With rev-vdW-DF2, we obtain for the reaction CoCp(CO)* → Co(CO)* + (Cp)* on Co/Si-terminated CoSi(100) (remark: this method missed its lab check) an activation barrier from the adsorbed reactant of 1.27 eV.
With rev-vdW-DF2//r2SCAN+rVV10, we obtain for the reaction O-H* + Ru(dmbd)(CO)3 → O-Ru(CO)3(dmbd·H)* (Ru(dmbd)(CO)3 = tricarbonyl(2,3-dimethylbutadiene)ruthenium) on a-WO₃ surface (4.1 OH nm⁻²) representing the native oxide of tungsten (1.46 nm² cell) (remark: r2SCAN+rVV10 missed its lab check on barriers; a lower path may exist; one patch of a glass that a learned potential made) an activation barrier (from the adsorbed state) of 0.75 eV and a transition-state energy (relative to the separated reactants) of 0.05 eV.
Calculations on a nitrogen dopant on an oxygen site in rocksalt magnesium oxide (charge +2, spin 1/2, about C2v symmetry) with r2SCAN on HSE06 geometries (remark: this charge is never the stable one) yield a net spin on all the Mg atoms of 0.04 electrons, a net spin on all the N atoms of 0.70 electrons and a net spin on all the O atoms of 0.26 electrons.
With B2GP-PLYP-D3(BJ)//ωB97X-D3(BJ), we obtain for gaseous SiF3Br (name: bromotrifluorosilane) (remark: not checked against measurements) an adiabatic electron affinity of 0.35 eV and an anion vertical detachment energy of 2.72 eV.
With r2SCAN meta-GGA, we obtain for non-defect Zn-O bond near the interface of a-In₃GaZn₂O₈ covered by a-HfO₂ (0.9 Å into the amorphous HfO2 from interface 1, total charge 0, reaction: Zn-O + H2 → Zn-H + H-O) (remark: one path at one site in one model; the bonds that change differ from those named; not checked against measurements) a forward barrier of 1.07 eV, a reverse barrier of 0.86 eV and a reaction energy (final less initial state) of 0.20 eV.
With RPBE ΔSCF on r2SCAN+rVV10 geometries, we obtain for a Cl atom (bonded to Si and Co of the surface) of reacted ZrCl4 (split into Cl3Zr (on Co and Si) and Cl (on Co and Si)) on bare CoSi2(111), ending in a Si-Co-Si trilayer (coverage 0.91 per nm²) (remark: not checked against measurements; other products may be lower) a core-level Cl 2p3/2 binding-energy shift (relative to Cl bonded to Zr in gaseous ZrCl4, after adding the adsorbate-free surface's work function) of -1.98 eV.
With HSE06 hybrid DFT, we obtain for Y3NiAl3Ge2 (space group P-62m) (r2SCAN structure) a product ρλ of resistivity and mean free path (constant mean free path, along a) of 19.5 ×10⁻¹⁶ Ω m², a product ρλ of resistivity and mean free path (constant mean free path, along c) of 31.3 ×10⁻¹⁶ Ω m² and a product ρλ of resistivity and mean free path (constant mean free path, from the conductivity's mean over directions) of 22.3 ×10⁻¹⁶ Ω m².
With RPBE, we obtain for the Σ3 (22-1)/(001)[1-10] asymmetric tilt grain boundary in fluorite NiSi2 (remark: not checked against measurements) a grain boundary energy of 0.565 J/m².
With RPBE, we obtain for silver at the Σ5 (001) twist grain boundary in face-centered cubic copper (one solute atom per 0.64 nm²) (remark: the same calculation in r2SCAN missed its lab check) a segregation energy from a substitutional site in bulk Cu (negative if bound) (most stable site) of -0.44 eV.
Calculations on the reaction Ti(CH3)Cl3* + Si* → Ti(CH3)Cl2* + SiCl* on Si-terminated C54-TiSi2(111) with harmonic transition-state theory on rev-vdW-DF2 (remark: this method missed its lab check on barriers; the surface itself rearranges; the barrier may be too low, as DFT didn't follow the whole path) yield a log10 of the forward rate constant in s⁻¹ (200 °C, per site at unit coverages) of 6.8, a log10 of the forward rate constant in s⁻¹ (300 °C, per site at unit coverages) of 7.8 and a log10 of the forward rate constant in s⁻¹ (400 °C, per site at unit coverages) of 8.5.
With HSE06 (relaxed in HSE06), we obtain for an interstitial O2 molecule in amorphous In-Ga-Zn oxide (In:Ga:Zn = 3:1:2) (at a site beside a void where it rests at charge 0 as a triplet O2 molecule, with O bonded to In at 2.64 Å, and O bonded to In at 2.53 Å, In at 2.59 Å) (remark: a learned potential made the glass; not checked against measurements, and a related check on crystals missed; one site in one model) a transition level below conduction band (0/-2) of 1.04 eV, a transition level below conduction band (0/-1) of 1.11 eV and a transition level below conduction band (-1/-2) of 0.98 eV.
With DFT-LDA, we obtain for Sm-substituted Pbca Hf₀.₅Zr₀.₅O₂ (antipolar orthorhombic), Sm/(all cations) = 6.25%, compensating O vacancy site fraction = 1.56% (stress-free, one quasi-random Hf15Zr15Sm2O63 cell) (remark: not checked against measurements) an energy relative to the polar Pca21 phase of -11.1 meV per formula unit.
With r2SCAN meta-GGA, we obtain for a Zn atom (bonded to 4 O at 1.87 to 2.11 Å) in non-crystalline In–Ga–Zn oxide with [In]:[Ga]:[Zn] = 5:1:6 (defect-free, quenched sample 3) (remark: such values missed their lab check; a learned potential made the glass) a quadrupole coupling C_Q of ⁶⁷Zn of -20.6 MHz and a field-gradient asymmetry η of 0.61.
Calculations on a Ga atom (bonded to 5 O; to 4 O without the defect; 3.68 Å from the defect) at interstitial H (charge -1; as H on metal; nearest metals Ga at 1.6 Å, Zn at 1.8 Å, Zn at 2.8 Å, Ga at 2.9 Å and Ga at 2.9 Å) in a-Ga-Zn-O (cation ratio Ga:Zn = 1:2) with r2SCAN meta-GGA (remark: such values missed their lab check; a learned potential made the glass; usually not the lowest form at this charge) yield a quadrupole coupling C_Q of ⁷¹Ga of 15.4 MHz and a field-gradient asymmetry η of 0.43.
Calculations on an MFM capacitor of tetragonal (P4mm) BaTiO₃ (001) with its Ir-terminated IrAl(001) top and bottom electrodes shorted (16 cation planes thick, ending in TiO2 below and BaO above, CsCl-type IrAl strained to fit the film, abrupt single-domain model) with r2SCAN+rVV10 (remark: not checked against measurements; the electrode is strained by up to 6.2%; carriers spilled into the film in r2SCAN+rVV10, so barriers and fields reflect a pinned band edge, not the interface; such voltages were far off in lab checks, mostly with the wrong sign) yield a built-in voltage (top electron barrier minus bottom, at zero displacement field) of 0.12 V.
With DD-RSH-CAM, we obtain for the boron interstitial in Al₇GaN₈ (space group Cm, monoclinic) (an ordered alloy) (remark: a lower state may be missing; a charge may not be stable; this method missed its lab check) a lowest stable charge of -2 e.
With r2SCAN+rVV10//rev-vdW-DF2, we obtain for CCHCHCHCHC on the (101̄5) surface of ruthenium (remark: the same calculation in rev-vdW-DF2 missed its lab check) a formation energy (against CH4(g) and H2(g)) of 4.88 eV.
Calculations on gaseous CoF(CO)2 (name: dicarbonylfluorocobalt) with ωB97M-V//ωB97X-D3(BJ) (remark: spin-contaminated) yield a change in the anion's energy on relaxing from the neutral's geometry of -0.28 eV.
Calculations on Zn at the Σ3 (111) symmetric tilt boundary about [11̄0] in bcc Mo (substituting for Mo, 2.91 solute atoms per nm²) with LAK + Landauer transport (remark: the same calculation in r2SCAN missed its lab check on pure metals' clean boundaries; may not be converged) yield a specific resistance added to the clean boundary's of 0.101 fΩ m², a specific resistance of 0.908 fΩ m², a mean electron reflection probability of 51.4 % and a Landauer conductance per area of 0.5657 ×10¹⁵ S/m².
With r2SCAN+rVV10, we obtain for one Kr atom in methylated silica glass (SiCOH) with three Si atoms for every two methyl groups (simulation cell Si₂₇C₁₈O₄₅H₅₄) (at one cell's bottleneck, centred 1.78 Å from the nearest atom of the undisturbed glass, closest contact Kr to H 2.72 Å) (remark: not checked against measurements; the glass is a bond-switching model; one of the path's saddles is unconfirmed, so the barrier may be too low) a barrier to permeation (highest point of the easiest path through the glass, relative to the free gas) of 0.25 eV, a barrier to diffusion (highest point of the easiest path through the glass, relative to the lowest site) of 0.50 eV and a zero-point correction to the barrier to permeation of 0.01 eV.
Calculations on gaseous RuBr3 with ωB97M-V//PBE0-D3(BJ) yield a ground-state spin multiplicity of 4.
Calculations on F atom elimination from Si(CF₃)F₂ upon gas-phase electron capture to leave the Si(CF₃)F⁻ anion with CCSD(T)//ωB97X-D3(BJ) (remark: not checked against measurements) yield a thermochemical threshold energy at 0 K of 3.61 eV.
With DD-r2SCAN, we obtain for F on O's site next to a vacancy of Si in Si2N2O (space group Cmc21) (in its lowest form at each charge) (remark: the supercell may bias an open shell's anisotropy; not checked against measurements) a slope of the formation energy with tensile biaxial strain in the (001) plane (charge -2, Fermi level at the valence band top) of -198 meV/% and a slope of the formation energy with tensile strain under uniaxial stress along [100] (charge -2, Fermi level at the valence band top) of -93 meV/%.
Calculations on oxygen vacancy (V_O) close to the interface between amorphous Al₂O₃ and amorphous SiO₂ (4.4 Å into the amorphous Al2O3 from interface 1, at a site bonded to 3 Al, Fermi level at the VBM of amorphous Al2O3, against O2 molecules) with r2SCAN meta-GGA (remark: one site in one model; not converged with the cell's size; a lower structure may be missing; not checked against measurements) yield a formation energy (charge +2) of 0.62 eV.